[HSE06 hybrid DFT] monoclinic ordered In0.2Al0.8As0.6Sb0.4 in C2, monoclinic, (100) slab, 9.4 Å slab: mean distance to the nearest neighbour = 2.542 Å, distance between the film's outermost nuclei = 8.383 Å, shortest distance between two atoms = 2.442 Å
[HSE06 hybrid DFT] rhombohedral ZnGaAsS in R3m, rhombohedral, (11-20) slab, 17.6 Å slab: mean distance to the nearest neighbour = 2.362 Å, distance between the film's outermost nuclei = 16.45 Å, shortest distance between two atoms = 2.272 Å
[r2SCAN meta-GGA] tetragonal Y2Au2Sn in P42/mnm, tetragonal, (101) slab, 10.7 Å slab: mean distance to the nearest neighbour = 2.886 Å, distance between the film's outermost nuclei = 9.245 Å, shortest distance between two atoms = 2.812 Å
[HSE06 hybrid DFT] monoclinic RbBS3 in P21/c, monoclinic, (001) slab, 5.6 Å slab: mean distance to the nearest neighbour = 2.145 Å, distance between the film's outermost nuclei = 6.496 Å, shortest distance between two atoms = 1.751 Å
[HSE06 hybrid DFT] orthorhombic RaAg2SnSe4 in I222, orthorhombic, (100) slab, 10.5 Å slab: mean distance to the nearest neighbour = 2.692 Å, distance between the film's outermost nuclei = 10.16 Å, shortest distance between two atoms = 2.532 Å
[r2SCAN meta-GGA] tetragonal Y2ScCu3 in P4/mmm, tetragonal, (101) slab, 9.6 Å slab: mean distance to the nearest neighbour = 2.766 Å, distance between the film's outermost nuclei = 8.288 Å, shortest distance between two atoms = 2.669 Å
[r2SCAN meta-GGA] half-Heusler HfRhAs, (110) slab, 10.6 Å slab: mean distance to the nearest neighbour = 2.555 Å, distance between the film's outermost nuclei = 8.677 Å, shortest distance between two atoms = 2.501 Å
[DFT (PBEsol)] Ti5Co4Al in P4/mmm, (101) surface, 8.5 Å film: mean distance to the nearest neighbour = 2.467 Å, distance between the film's outermost nuclei = 7.720 Å, shortest distance between two atoms = 2.347 Å
[r2SCAN meta-GGA] ThNiPb in F-43m, (110) surface, 11.6 Å film: mean distance to the nearest neighbour = 2.723 Å, distance between the film's outermost nuclei = 9.713 Å, shortest distance between two atoms = 2.587 Å
[r2SCAN meta-GGA] Ni2AgIn in P-3m1, (10-10) surface, 10.2 Å film: mean distance to the nearest neighbour = 2.491 Å, distance between the film's outermost nuclei = 8.886 Å, shortest distance between two atoms = 2.384 Å
[r2SCAN meta-GGA] Cu3Sn in P63/mmc, (0001) surface, 8.5 Å film: mean distance to the nearest neighbour = 2.605 Å, distance between the film's outermost nuclei = 6.764 Å, shortest distance between two atoms = 2.551 Å
[DFT (PBEsol)] orthorhombic TiVO4 in Imm2, orthorhombic, (010) slab, 9.4 Å slab: mean distance to the nearest neighbour = 1.832 Å, distance between the film's outermost nuclei = 8.255 Å, shortest distance between two atoms = 1.712 Å
[DFT (PBEsol)] Ga2PAs, (0001) film, about 13 Å thick, with Al for the outermost Ga: mean distance to the nearest neighbour = 2.394 Å, height between the outermost atoms = 10.71 Å, distance from a replaced site to the nearest atom of the rest of the film = 2.366 Å
[r2SCAN meta-GGA] tetragonal LaTiAlGe2 in I-4m2, tetragonal, (100) slab, 8.1 Å slab: mean distance to the nearest neighbour = 2.659 Å, distance between the film's outermost nuclei = 6.554 Å, shortest distance between two atoms = 2.491 Å
[r2SCAN meta-GGA] orthorhombic Ba2CuZn in Amm2, orthorhombic, (010) slab, 14.0 Å slab: mean distance to the nearest neighbour = 2.903 Å, distance between the film's outermost nuclei = 12.06 Å, shortest distance between two atoms = 2.527 Å
[r2SCAN meta-GGA] trigonal MgZrSb2 in P-3m1, trigonal, (10-10) slab, 10.6 Å slab: mean distance to the nearest neighbour = 2.892 Å, distance between the film's outermost nuclei = 9.596 Å, shortest distance between two atoms = 2.824 Å
[r2SCAN meta-GGA] Ca3CrN3 in Cmcm, (001) surface, 7.5 Å film: mean distance to the nearest neighbour = 2.036 Å, distance between the film's outermost nuclei = 4.994 Å, shortest distance between two atoms = 1.736 Å
[r2SCAN meta-GGA] hexagonal AgNiS2 in P63/mmc, hexagonal, (11-20) slab, 6.6 Å slab: mean distance to the nearest neighbour = 2.223 Å, distance between the film's outermost nuclei = 5.055 Å, shortest distance between two atoms = 2.155 Å
[r2SCAN meta-GGA] orthorhombic Ba3Au3Ag2 in Cmcm, orthorhombic, (110) slab, 8.8 Å slab: mean distance to the nearest neighbour = 2.964 Å, distance between the film's outermost nuclei = 7.023 Å, shortest distance between two atoms = 2.783 Å
[DFT (PBEsol)] tetragonal YCo2Ga2 in P4/nmm, tetragonal, (100) slab, 6.0 Å slab: mean distance to the nearest neighbour = 2.405 Å, distance between the film's outermost nuclei = 4.301 Å, shortest distance between two atoms = 2.236 Å
[DFT (PBEsol)] orthorhombic Co4Pd3 in Immm, orthorhombic, (100) slab, 5.2 Å slab: mean distance to the nearest neighbour = 2.446 Å, distance between the film's outermost nuclei = 4.220 Å, shortest distance between two atoms = 2.359 Å
[DFT (PBEsol)] monoclinic Co2Pd3Ni4 in C2/m, monoclinic, (001) slab, 11.0 Å slab: mean distance to the nearest neighbour = 2.438 Å, distance between the film's outermost nuclei = 9.444 Å, shortest distance between two atoms = 2.337 Å
[r2SCAN meta-GGA] monoclinic ordered Cd0.5Zn0.5GeO3 in C2/c, monoclinic, (001) slab, 10.6 Å slab: mean distance to the nearest neighbour = 1.817 Å, distance between the film's outermost nuclei = 9.146 Å, shortest distance between two atoms = 1.705 Å
[HSE06 hybrid DFT] InAl2P2As in P63mc, (10-10) surface, 10.4 Å film: mean distance to the nearest neighbour = 2.408 Å, distance between the film's outermost nuclei = 9.217 Å, shortest distance between two atoms = 2.247 Å
[r2SCAN meta-GGA] orthorhombic Au6Ag5Ge in Immm, orthorhombic, (001) slab, 12.2 Å slab: mean distance to the nearest neighbour = 2.834 Å, distance between the film's outermost nuclei = 10.51 Å, shortest distance between two atoms = 2.703 Å
[r2SCAN meta-GGA] L1₂-ordered Pt3Ag, (311) slab, 7.1 Å slab: mean distance to the nearest neighbour = 2.677 Å, distance between the film's outermost nuclei = 6.066 Å, shortest distance between two atoms = 2.609 Å
[DFT (PBEsol)] BaPdP, (11-20) thin film, approximately 8 Å thick, indexed in the ordered unit cell, with Ca on the outermost Ba sites: mean distance to the nearest neighbour = 2.555 Å, height between the outermost atoms = 5.908 Å, distance from a replaced site to the nearest atom of the rest of the film = 3.043 Å
[r2SCAN meta-GGA] hexagonal Zr3Ru2NiGa3 in P-62m, hexagonal, (10-10) slab, 12.3 Å slab: mean distance to the nearest neighbour = 2.592 Å, distance between the film's outermost nuclei = 10.66 Å, shortest distance between two atoms = 2.469 Å
[r2SCAN meta-GGA] rhombohedral RuPt in R-3m, rhombohedral, (11-20) slab, 8.1 Å slab: mean distance to the nearest neighbour = 2.605 Å, distance between the film's outermost nuclei = 6.778 Å, shortest distance between two atoms = 2.558 Å
[DFT (PBEsol)] Mn4Al3, (001) thin film, ≈10-Å-thick layer, film plane {100} in the underlying cubic frame, outermost Al exchanged for Cd: mean distance to the nearest neighbour = 2.484 Å, height between the outermost atoms = 9.398 Å, distance from a replaced site to the nearest atom of the rest of the film = 2.786 Å
[DFT (PBEsol)] monoclinic MnFe5Ni6 in C2/m, monoclinic, (100) slab, 18.2 Å slab: mean distance to the nearest neighbour = 2.447 Å, distance between the film's outermost nuclei = 16.27 Å, shortest distance between two atoms = 2.432 Å
[HSE06+D3] monoclinic ordered Hf0.5Zr0.5SSe in P21/m, monoclinic, nanosheet, 1 monolayer: mean distance to the nearest neighbour = 2.580 Å, height between the outermost atoms = 3.183 Å, lattice constant a = 3.704 Å, lattice constant b = 6.408 Å